Fe5Ge (Cmmm) was studied in LDA, where its total magnetic moment per atom equals 1.7 μB/atom.
Within PBEsol, SiO₂ (C222₁) (external pressure of 6 GPa) (remark: doubtful: two programs disagree under PBEsol) is found to have a longitudinal sound speed in the polycrystalline material of 5.349 km s⁻¹, an aggregate shear-wave velocity VS of 2.840 km s⁻¹ and a Debye temperature ΘD from the average sound velocity of 408.2 K. When SiO2 (amorphous) at ambient pressure is measured, the transverse speed of sound is 3.76 km/s and the Debye temperature is 495 K (from elastic constants, low-temperature limit). When SiO2 (amorphous, vitreous silica) at ambient pressure is measured, the longitudinal speed of sound is 5850 m/s (ultrasonics).
half-Heusler ZrRhBi was studied in SCAN, where its electron band mass equals 1.57 mₑ.
InGaB₂N₃Sb (Cm) was studied in r2SCAN+SOC (remark: doubtful: it includes the strain energy of another functional's geometry), where its heat of formation equals -0.4 eV/atom.
Within r2SCAN+D3(BJ)-ATM, Ti3Cu4 (I4/mmm) (+2% biaxial strain in the (001) plane) is found to have a total magnetic moment per atom of 0.1 μB/atom.
V₅Pd (Cmmm) was studied in HSE06, where its incompressibility equals 211 GPa.
Zr₂CuB₂ (Cmmm) was studied in PBEsol, where its DOS near EF (about ±0.2 eV) equals 0.486 states/eV per atom, its polycrystalline shear modulus in the Voigt-Reuss-Hill approximation equals 94.83 GPa, its polycrystalline Young's modulus (Hill) equals 239.8 GPa, its Drude plasma energy ħω_p averaged over directions equals 4.172 eV, its mean ρ0 × λ over crystal directions equals 13.04 10⁻¹⁶ Ω m² and its Poisson's ratio (Voigt–Reuss–Hill average) equals 0.264.
Within PBEsol, LaAuS2O (P21) (remark: doubtful) is found to have a mean clamped-ion dielectric constant of 7.264 and a directionally averaged long-wavelength refractive index of 2.695.